First-principles data

Q: What does PET-MAD-S 1.6 (machine-learned potential) give for MoVC2 (R3m)?
A: The minimum optical phonon frequency ω_min at the Γ point (imaginary modes negative) is 125.7 cm⁻¹.

Q: What does DFT (r2SCAN) give for C15 Rh2Sr?
A: The formation enthalpy is -0.28 eV atom⁻¹.